Simulation summary

We ran r²SCAN, of the electrons alone, at long wavelengths on Rb₃TaO₄ [I-42m] and found that its refractive index n is 1.597 and its birefringence is 0.005.

We ran r2SCAN on LiSnSb [P4/nmm] and found that its formation energy from the elements is -0.3 eV/atom.

We ran r2SCAN on GdY(PO₄)₂ [I-4m2] and found that its cell volume per atom is 12 Å³ per atom.

We ran r2SCAN on CsNi₂Te₂ [I4/mmm] and found that its formation energy from the elements is -0.5 eV/atom.